First-principles data

formula & system & theory & remark & shift of the vacuum level by the adsorbate (relative to the adsorbate-free surface) [eV] \\
\hline
α-cristobalite SiO2 (101) with silanol number αOH = 4.9 nm⁻² (single silanols) & adsorbed product of the step O-Hf(C5H5)(NMe2)2* → O-Hf(C5H5)(NMeCH2)* + HNMe2 (earlier: HfCp(NMe2)3 binds at O-H and loses NMe2 as HNMe2), coverage 0.61 per nm² & r2SCAN on r2SCAN+rVV10 geometries & the product may have lower forms & -0.16 \\
hydroxylated monoclinic HfO2(-111) surface (2.3 terminal OH/nm², 2.3 bridging OH/nm²) & intact adsorbed AlMe2(OiPr), coverage 0.76 per nm² & r2SCAN on r2SCAN+rVV10 geometries & - & -0.03 \\
bare Si(100), with buckled dimers (p(2×2)) & intact adsorbed HCOOH, coverage 0.85 per nm² & r2SCAN on r2SCAN+rVV10 geometries & at best metastable, as a reacted form is lower & 0.30 \\
amorphous Al2O3 with 7.2 OH per nm² & intact adsorbed SiCl2, coverage 0.90 per nm² & r2SCAN on r2SCAN+rVV10 geometries & one small patch, and a learned potential made the glass; the surface is metastable, as it has a lower form; at best metastable, as a reacted form is lower; a bond of the surface opens & 0.78 \\
bare β-Si3N4(10-10) & reacted HF (split into F (on Si) and H (on N)), coverage 0.76 per nm² & r2SCAN on r2SCAN+rVV10 geometries & other products may be lower & -0.08 \\